Simulation summary

1. Cu32F (P-43m), ISPIN = 1: r2SCAN mean atomic volume 11.6 Å^3/atom
2. YCu5Si3 (Pnma): r2SCAN mass density 6.49 g/cm3, formation energy ΔEcp relative to the most competing phases 57 meV/atom, E_coh per atom 4.50 eV atom⁻¹, total density of states (TDOS) at EF 0.24 per eV per atom
3. Ir4Ru5 (R-3m): r2SCAN E_f -0.02 eV atom⁻¹
4. La3P4Pd4 (001) surface (Immm), slab: large: RPBE Ead of H using RPBE -0.185 eV
5. B2Co5GaTi2 (P4/mbm): r2SCAN E_f -0.49 eV atom⁻¹
6. Ag4Al4Sc3 (103) surface (Immm): LDA γ_surf 1.45 J m⁻²
7. TbThC (R3m): r2SCAN+D4 mass density 9.33 g/cm3, formation energy ΔEcp relative to the most competing phases 4 meV/atom, total density of states (TDOS) at EF 0.29 per eV per atom
8. Eu2H3I (P-3m1): r2SCAN+rVV10 mass density 6.66 g/cm3, formation energy ΔEcp relative to the most competing phases -5 meV/atom, E_coh per atom 3.24 eV atom⁻¹
9. GaPSZn (R3m), silicon-for-phosphorus substitution: the study of a defect (r2SCAN, against HSE06's band edges, with one trapped carrier's self-interaction removed) ΔEf of the defect at midgap under optimal growth conditions for its formation 0.65 eV
10. Pb3SnTe4 (P4/mmm): the study of doping limits (r2SCAN+rVV10, against HSE06's band edges) n-type doping limit below the conduction band minimum 0.31 eV, p-type doping limit above the VBM -0.56 eV
11. Co9Hf2Tb (0001) surface (R-3m): r2SCAN molecular N2 adsorption energy (DFT, r2SCAN) -1.23 eV
12. CaNb36O96Sr5 (C2): r2SCAN E_f -2.97 eV atom⁻¹
13. O7Pr3Sb (Cmcm): HSE06 with spin-orbit coupling where it matters, over all directions (remark: without spin-orbit coupling) CBM effective mass 0.53 mₑ
14. Cu3PSe2S2 (Pmn21), Pd on Cu's site: the study of a defect (r2SCAN, against HSE06's band edges) ΔEf of the defect at midgap under optimal growth conditions for its formation 1.24 eV, defect formation energy E_f (most stable site, EF at mid-gap, growth conditions favoring the defect) 1.24 eV
15. Bi4Se3S3 (Pmc21): r2SCAN+rVV10 calculated Eg 1.37 eV
16. BaO2Tl2 (R-3m): a learned potential, on slabs that it relaxed and DFT didn't Wulff-averaged surface energy from slabs optimized by a machine learning interatomic potential without DFT relaxation 0.28 J m⁻², area fraction of the dominant facet family in the Wulff shape (MLIP-relaxed slabs, no DFT relaxation) 40 %, flatness of the Wulff construction from slabs optimized with a machine-learned interatomic potential and not with DFT 2.01, equilibrium crystal shape (ECS) elongation from MLFF-relaxed slabs without DFT relaxation 1, sphericity of the equilibrium crystal shape from slabs relaxed with a machine-learning potential rather than DFT 0.825